First-principles data

According to HSE06 hybrid DFT, In2Al5As6Sb [R3m] (+1.5% uniaxial strain along [1-100], other dimensions held) has a theoretical band gap of 0.3 eV. At the r2SCAN meta-GGA level, 9R-ZnS shows a theoretical band gap of 2.8 eV. As measured, ZnS (sphalerite, F-43m) has a band gap of 3.6 eV. At the DFT (PBEsol) level, NbRu₂Cu₃Al₂ [P3m1] shows a theoretical band gap of 0.0 eV. At the DFT-LDA level, Lu₃PbC [Pm-3m] shows a theoretical band gap of 0.0 eV. At the HSE06 hybrid DFT level, SrLaVO4 [I4mm] (remark: doubtful: the cells may be in different spin or electronic states, so their differences needn't come from the stated change) shows a theoretical band gap of 0.9 eV. According to HSE06+D3, SiI₄ [I-43m] has a theoretical band gap of 3.4 eV. At the r2SCAN meta-GGA level, Ag₂PbSnO₄ [P-6m2] (remark: doubtful) shows a theoretical band gap of 0.4 eV. At the B3PW91 level, LaBi₃Mo₄N₁₂ [C2] shows a theoretical band gap of 2.2 eV. At the TM level, 9R-BaSiO₃ shows a theoretical band gap of 3.8 eV. According to LMBJ, CO2-III [Cmce] (at 6 GPa) has a theoretical band gap of 8.9 eV. According to HSE06 hybrid DFT, ZrTa₂W₈ [C2/m] has a theoretical band gap of 0.0 eV. According to HSE06 hybrid DFT, CsRb₃Cu₂Sn₂ [Pm] (biaxial ε∥ = +1%, (010) plane) has a theoretical band gap of 0.0 eV.